Computed values

freestanding ZrO2 membrane with (010) faces and 6 cation layers, derived from the polar oIII polymorph (Pca2_1), polar axis c, 2×1 cell, bare, doped with 2 N for O and 1 O vacancy per 54 Å² cell, dopants in the middle layers by r2SCAN on r2SCAN+rVV10 geometries (remark: not checked against measurements; includes a rearrangement of a face) -> N solution energy E_sol (NH3 as source, H2O as by-product) 2.635 eV per N, vacuum-level step change abs(ΔE_vac(doped) − ΔE_vac(undoped)) 0.01 eV